Simulation summary

formula & system & functional & remark & result \\
\hline
clean Ge(111)-2×2 with adatoms & reaction Si(SiH3)4(g) → Si(SiH3)3* + SiH3* (dissociative adsorption; Si(SiH3)3 goes to the Ge adatom and SiH3 to the Ge rest atom) at an adatom and the nearest rest atom (bare Ge and bare Ge), 1.66 nm² cell & transition-state theory on rev-vdW-DF2//r2SCAN+rVV10 & r2SCAN+rVV10 missed its lab check on barriers & log10 of the rate constant of crossing the barrier in s⁻¹ (from the adsorbed state, 300 °C) 5.9; log10 of the rate constant of crossing the barrier in s⁻¹ (from the adsorbed state, 400 °C) 6.8; log10 of the rate constant of crossing the barrier in s⁻¹ (from the adsorbed state, 500 °C) 7.4 \\
clean Si(111)-(2×2) with adatoms & reaction PCl3(g) → PCl2* + Cl* (dissociative adsorption; PCl2 goes to the Si adatom and Cl to the Si rest atom) at an adatom and the nearest rest atom (bare Si and bare Si), 1.54 nm² cell & transition-state theory on r2SCAN+rVV10 & this method missed its lab check on barriers & log10 of the rate constant of crossing the barrier in s⁻¹ (from the adsorbed state, 800 °C) 10.6; log10 of the rate constant of crossing the barrier in s⁻¹ (from the adsorbed state, 1000 °C) 10.8 \\